DFT results

Task: estimate the PBEsol ΔSCF on r2SCAN+rVV10 geometries result for a Cl atom (bonded to W) of intact adsorbed WCl5 on bare Al(111) (coverage 0.91 per nm²) (remark: its lab check passed, but had no case like this; may be in another magnetic state; a charge-transfer final state, so the main line may lie higher).
Answer: binding energy of the Cl 2p3/2 photoemission line (zero at the Fermi level, calibrated using one measured line) 197.40 eV

Q: What does r2SCAN ΔSCF on r2SCAN+rVV10 geometries give for a Cl atom (in Cl3Zr; bonded to Zr, and to Hf of the surface) of the adsorbed product of the step O-H* + ZrCl4 → O-ZrCl3* + HCl on amorphous HfO₂ with 6.7 OH groups/nm² (surface coverage 0.84 nm⁻²) (remark: its lab check passed, but had no case like this; one small patch, and a learned potential made the glass; the product may have lower forms)?
A: The Cl 2p3/2 binding energy (referenced to the vacuum level of the adsorbate-free surface, calibrated to one measured line) is 203.16 eV.

Q: What does HSE06 ΔSCF on r2SCAN+rVV10 geometries give for a Cl atom (in ClH2Si; bonded to Si; accepting an H bond from N) of the adsorbed product of the step N-H* + SiH2Cl2 → N-SiH2Cl* + HCl on Si(100)-(2×1), with one NH2 and one H on each dimer, and every NH2 on the same side of the row (coverage 0.85 per nm²) (remark: its lab check passed, but had no case like this; the product may have lower forms)?
A: The Cl 2p3/2 binding energy (referenced to the vacuum level of the adsorbate-free surface, calibrated to one measured line) is 204.21 eV.

Q: What does RPBE ΔSCF on r2SCAN+rVV10 geometries give for a Cl atom (bonded to Si of the surface) of reacted WOCl4 (split into Cl2OW (on Co and Si), Cl (on Si) and Cl (on Co and Si)) on clean CoSi₂(111) with the surface stacking sequence Si/Co/Si (surface coverage 0.91 nm⁻²) (remark: its lab check passed, but had no case like this; other products may be lower)?
A: The binding energy of the Cl 2p3/2 photoemission line (zero at the Fermi level, calibrated using one measured line) is 199.07 eV.

Task: estimate the RPBE ΔSCF on r2SCAN+rVV10 geometries result for a Cl atom (in Cl3Ti; bonded to Ti, and to W of the surface; one of 2 alike) of the adsorbed product of the step TiCl4 → TiCl3* + Cl* on clean W(110) (surface coverage 0.88 nm⁻²) (remark: its lab check passed, but had no case like this; the product may have lower forms).
Answer: binding energy of the Cl 2p3/2 photoemission line (zero at the Fermi level, calibrated using one measured line) 198.99 eV

Task: estimate the HSE06 ΔSCF on r2SCAN+rVV10 geometries result for a Cl atom (in Cl5Si2; bonded to Si; one of 5 alike) of the adsorbed product of the step O-H* + Si2Cl6 → O-Si(SiCl3)Cl2* + HCl (SiCl3 = trichlorosilyl) on hydroxylated α-quartz SiO₂(0001) (9.7 geminal OH/nm²) (surface coverage 0.70 nm⁻²) (remark: its lab check passed, but had no case like this; the product may have lower forms).
Answer: Cl 2p3/2 binding energy (referenced to the vacuum level of the adsorbate-free surface, calibrated to one measured line) 205.97 eV

Q: What does r2SCAN ΔSCF on r2SCAN+rVV10 geometries give for a Cl atom (in Cl3Nb; bonded to Nb, and to Si of the surface; Cl-Nb 2.91 Å, Cl-surface Si 2.13 Å) of reacted NbCl5 (split into Cl3Nb (on Ni and Si), Cl (on Si) and Cl (on Ni and Si)) on bare (010) surface of NiSi (space group Pnma, b < a and b < c) (surface coverage 0.89 nm⁻²) (remark: its lab check passed, but had no case like this; the thin slab distorts; the surface is metastable, as it has a lower form; other products may be lower)?
A: The binding energy of the Cl 2p3/2 photoemission line (zero at the Fermi level, calibrated using one measured line) is 198.56 eV.

Task: estimate the PBEsol ΔSCF on r2SCAN+rVV10 geometries result for a Cl atom (bonded to W, and to Al of the surface; Cl-W 2.43 Å, Cl-surface Al 2.34 Å; one of 2 alike) of intact adsorbed WOCl4 on NiAl(110) (clean surface) (surface coverage 1.08 nm⁻²) (remark: its lab check passed, but had no case like this; partly dissociated, with a bond stretched by over 18%).
Answer: binding energy of the Cl 2p3/2 photoemission line (zero at the Fermi level, calibrated using one measured line) 199.01 eV

Q: What does HSE06 ΔSCF on r2SCAN+rVV10 geometries give for a Cl atom (bonded to Al of the surface) of reacted SiMe2Cl2 (split into C2H6ClSi (on O) and Cl (on Al)) on bare α-Al2O3(0001) (coverage 0.73 per nm²) (remark: its lab check passed, but had no case like this; other products may be lower)?
A: The Cl 2p3/2 binding energy (referenced to the vacuum level of the adsorbate-free surface, calibrated to one measured line) is 203.00 eV.

Task: estimate the PBEsol ΔSCF on r2SCAN+rVV10 geometries result for a Cl atom (bonded to 3 Co of the surface) of the adsorbed product of the step AlCl3 → AlCl2* + Cl* on clean Co(0001) (surface coverage 1.19 nm⁻²) (remark: its lab check passed, but had no case like this; the product may have lower forms).
Answer: binding energy of the Cl 2p3/2 photoemission line (zero at the Fermi level, calibrated using one measured line) 198.71 eV

Task: estimate the PBEsol ΔSCF on r2SCAN+rVV10 geometries result for a surface Cl atom (bonded to Zn of the adsorbate; 0.8 Å below the adsorbate-free surface's top heavy atom) beside reacted ZnEt2 (split into C2H5ClZn (with Cl from the slab, on Cl) and C2H5 (on Ge)) on Si0.5Ge0.5(100)-(2×1), with one Cl on each dimer atom (coverage 0.82 per nm²) (remark: its lab check passed, but had no case like this; one random arrangement of the alloy; other products may be lower).
Answer: Cl 2p3/2 binding energy (referenced to the vacuum level of the adsorbate-free surface, calibrated to one measured line) 203.97 eV

Q: What does RPBE ΔSCF on r2SCAN+rVV10 geometries give for a Cl atom (in Cl2Ga; bonded to Ga) of reacted GaCl3 (split into Cl2Ga (on Ir) and Cl (on Ir)) on (111) surface of iridium with 25% of its fcc hollows occupied by oxygen in a 2×2 superstructure (surface coverage 0.98 nm⁻²) (remark: its lab check passed, but had no case like this; other products may be lower)?
A: The binding energy of the Cl 2p3/2 photoemission line (zero at the Fermi level, calibrated using one measured line) is 198.16 eV.